DFT results

When tetragonal TiZrBa2O6 in No. 99 (P = 6 GPa) is calculated with rigid-ion Morse (force field) (remark: doubtful), the enthalpy relative to the Pmm2 phase is -13.30 meV per atom.